| Formula | Case | Method | Remark | Result |
|---|---|---|---|---|
| clean gold (111) surface | ordered monolayer of the phosphonic acid C12H11O3P (R-PO(OH)2 → RPO3H* + ½ H2, R = biphenyl-4-yl), 3.43 molecules per square nanometre, with 1 in the computational cell | BEEF-vdW on rev-vdW-DF2 geometries | this kind of calculation missed its lab check; such changes were mostly too negative; without the herringbone reconstruction | work-function modification Δϕ due to the coating -0.64 eV |
| reactant complex of the gas-phase addition MoOCl4 + SiH3N(CH3)2 → Mo(N(CH3)2)(SiH3O)Cl4 | S = 0 | ωB97X-D3(BJ) | - | Si–N distance (bond broken in the reaction) 1.81 Å; Mayer bond order (MBO) of the Si–N bond cleaved during the reaction 0.84; Mo–N distance (bond formed in the reaction) 2.37 Å; molybdenum-nitrogen bond order from Mayer analysis for the bond that the reaction forms 0.40; Si–O distance (bond formed in the reaction) 3.61 Å; silicon-oxygen bond order from Mayer analysis for the bond that the reaction forms 0.00 |